Calculated properties

1. intermetallic Sc3Ag4Al4 in No. 71, neutral missing Al atom, Al-rich: r2SCAN E_form 1.84 eV
2. LaRh2Ge2 in I4/mmm, neutral La vacancy, La-rich: r2SCAN E_form 3.88 eV
3. lanthanum silver oxide LaAgO2 in No. 166, neutral missing O atom, O-rich: r2SCAN E_form 4.36 eV
4. tin iridium oxide SnIrO4 in No. 14, neutral missing O atom, O-rich: r2SCAN E_form 4.06 eV
5. Pb4Bi2Se7 in C2/m, neutral Bi vacancy, Bi-rich: r2SCAN+rVV10 E_form 1.88 eV
6. manganese aluminum germanide Mn3Al2Ge in No. 12, neutral missing Mn atom, Mn-rich: r2SCAN E_form 0.93 eV
7. Li3Mn3Ti2O10 in P-1, neutral O vacancy, O-rich: r2SCAN+U E_form 3.28 eV
8. magnesium zinc telluride Mg2ZnTe3 in No. 9, neutral missing Zn atom, Zn-rich: r2SCAN E_form 3.29 eV
9. mercury beryllium sulfide Hg3BeS4 in No. 121, neutral missing Hg atom, Hg-rich: r2SCAN E_form 2.16 eV
10. intermetallic KAu3In4 in No. 123, neutral missing K atom, K-rich: r2SCAN E_form 2.03 eV
11. ScGa7N8 in Cm, neutral Ga vacancy, Ga-rich: r2SCAN E_form 7.30 eV
12. intermetallic BaPtAu in No. 187, neutral missing Au atom, Au-rich: r2SCAN E_form 1.29 eV
13. intermetallic CaPdSn in No. 62, neutral missing Sn atom, Sn-rich: r2SCAN E_form 2.17 eV
14. zirconium gallium carbide Zr3GaC2 in No. 194, neutral missing Ga atom, Ga-rich: r2SCAN E_form 2.44 eV
15. V2ZnC MAX phase, neutral missing C atom, C-rich: r2SCAN E_form 3.15 eV
16. TiV2N in I4/mmm, neutral N vacancy, N-rich: r2SCAN E_form 4.44 eV